Simulation summary

| crystal | symmetry | case | method | remark | result |
|---|---|---|---|---|---|
| Ti5Si3 | P63/mcm | dissolved K, rich limits set by the pure elements or spontaneous vacancies, ignoring other compounds | optB86b-vdW on r²SCAN geometries | the same calculation in r2SCAN missed its lab check | equilibrium activation energy of diffusion by Ti vacancies, from its most stable site (Ti-rich) 5.16 eV; equilibrium activation energy of diffusion by Ti vacancies, from its most stable site (Si-rich) 3.92 eV |
| cubic TiN (titanium nitride) | #225 | Sc solute, rich limits from the elemental reference phases or the onset of spontaneous vacancy formation, neglecting secondary compound phases | RPBE on r²SCAN geometries | the same calculation in r2SCAN missed its lab check | equilibrium activation energy of diffusion by Ti vacancies, from its most stable site (Ti-rich) 5.34 eV; equilibrium activation energy of diffusion by Ti vacancies, from its most stable site (N-rich) 3.57 eV |
| orthorhombic TiSi2 (titanium disilicide) | #70 | Os solute, rich limits from the elemental reference phases or the onset of spontaneous vacancy formation, neglecting secondary compound phases | r2SCAN | this method missed its lab check | equilibrium activation energy of diffusion by Ti vacancies, from its most stable site (Ti-rich) 8.29 eV; equilibrium activation energy of diffusion by Ti vacancies, from its most stable site (Si-rich) 6.66 eV |
| orthorhombic TiSi (titanium monosilicide) | #62 | Cu solute, rich limits from the elemental reference phases or the onset of spontaneous vacancy formation, neglecting secondary compound phases | optB86b-vdW on r²SCAN geometries | the same calculation in r2SCAN missed its lab check | equilibrium activation energy of diffusion by Ti vacancies, from its most stable site (Ti-rich) 9.23 eV; equilibrium activation energy of diffusion by Ti vacancies, from its most stable site (Si-rich) 4.59 eV |
| cubic TiC (titanium carbide) | #225 | La solute, rich limits from the elemental reference phases or the onset of spontaneous vacancy formation, neglecting secondary compound phases | RPBE on r²SCAN geometries | the same calculation in r2SCAN missed its lab check; this route is in doubt | equilibrium activation energy of diffusion by Ti vacancies, from its most stable site (Ti-rich) 5.87 eV; equilibrium activation energy of diffusion by Ti vacancies, from its most stable site (C-rich) 5.37 eV |